Simulation summary

When La2Pt4BiSb3 [P-4m2] is calculated with r2SCAN, the 5d orbital population per La atom (occupied states) is 2.1, the occupied La 5d band center relative to the Fermi level is -2.66 eV, the 4f orbital population per La atom (occupied states) is 0.2, the occupied La 4f band center relative to the Fermi level is -1.86 eV, the 5d orbital population per Pt atom (occupied states) is 9.1 and the occupied Pt 5d band center relative to the Fermi level is -3.67 eV.